Compound & Case & Functional & Remark & Minimum He ion energy needed to transfer the threshold recoil energy [eV] & Minimum Ne ion energy needed to transfer the threshold recoil energy [eV] & Minimum Ar ion energy needed to transfer the threshold recoil energy [eV] & Minimum Kr ion energy needed to transfer the threshold recoil energy [eV] & Minimum Xe ion energy needed to transfer the threshold recoil energy [eV] & Minimum incident electron energy to transfer the threshold recoil energy [keV] \\
\hline
bare MoO3(010) in the α phase & recoil ejection of O from the surface, O recoil perpendicular to and away from the surface, site 1.95 Å below the outermost atom, 2 O–Mo surface bonds, cell area 1.29 nm², 0 K & r2SCAN molecular dynamics & not checked against measurements; from the kinematics of one elastic head-on hit from behind, so not a sputtering threshold & 15.7 & 10.2 & 12.3 & 18.7 & 26.0 & 68.8 \\
(2×1)-reconstructed Si(100) surface with one H per dimer atom, of which 1.7 per nm² are then replaced with I & recoil ejection of I from the surface, topmost I, bonded to 1 surface Si atom, initial velocity along the outward normal, 1.18 nm² supercell, T = 0 K & r2SCAN molecular dynamics & this method missed its lab check on differences between elements' cohesive energies; from the kinematics of one elastic head-on hit from behind, so not a sputtering threshold & 35.0 & 8.77 & 5.70 & 4.34 & 4.16 & 201 \\
rearranged form of amorphous InGaZnO4 with OH, then modified (added HF: 0.9 per nm²) & recoil ejection of F from the surface, kick along the outward normal to the F atom, which has 1 F-Ga bond to the surface and lies 0.22 Å below the highest atom, 1.16 nm² cell at 0 K & r2SCAN molecular dynamics & not checked against measurements; the fragment may still share charge with the slab where its flight was stopped; a learned potential made the glass; from the kinematics of one elastic head-on hit from behind, so not a sputtering threshold & 9.91 & 5.70 & 6.52 & 9.46 & 12.9 & 47.2 \\
clean Al(110) + 1.1 O/nm² & recoil ejection of Al from the surface, outward kick perpendicular to the surface on the Al atom (6 Al-Al plus 1 Al-O surface bonds, 0.43 Å below the top atom), 0.90 nm² supercell at 0 K & r2SCAN molecular dynamics & this method missed its lab check on differences between elements' cohesive energies; from the kinematics of one elastic head-on hit from behind, so not a sputtering threshold & 11.9 & 5.49 & 5.58 & 7.29 & 9.50 & 62.3 \\
single-layer MoS2 in which S has been replaced by F at a density of 1.4 per square nanometre & recoil ejection of F from the surface, F recoil perpendicular to and away from the surface, site 0.27 Å below the outermost atom, 3 F–Mo surface bonds, cell area 1.40 nm², 0 K & r2SCAN molecular dynamics & not checked against measurements; the fragment may still share charge with the slab where its flight was stopped; from the kinematics of one elastic head-on hit from behind, so not a sputtering threshold & 8.51 & 4.90 & 5.60 & 8.12 & 11.1 & 40.8 \\
a-Si2N2O bearing 1.7 NH2, 3.4 OH and 3.4 NH per nm² & recoil ejection of O from the surface, O recoil perpendicular to and away from the surface, site 2.79 Å below the outermost atom, 2 O–Si surface bonds, cell area 1.18 nm², 0 K & r2SCAN molecular dynamics & not checked against measurements; it passes close to another atom; a learned potential made the glass; from the kinematics of one elastic head-on hit from behind, so not a sputtering threshold & 25.9 & 16.8 & 20.3 & 30.9 & 42.9 & 109 \\
aminated m-HfO2(001) with 3.8 NH2 and 3.8 OH per nm², all in bridging positions & recoil ejection of H from the surface, topmost H, bonded to 1 surface N atom, initial velocity along the outward normal, 1.06 nm² supercell, T = 0 K & r2SCAN molecular dynamics & not checked against measurements; from the kinematics of one elastic head-on hit from behind, so not a sputtering threshold & 8.42 & 29.9 & 56.4 & 115 & 179 & 2.48 \\